DFT results

Task: estimate the AM05 result for Ba$_6$SnGeO$_2$ [Fm$\bar{3}$m] (remark: doubtful: the cell and its end members may not have kept one structure).
Answer: mixing energy relative to Ba$_3$SnO and Ba$_3$GeO in the Pm$\bar{3}$m structure 2.393 meV atom⁻¹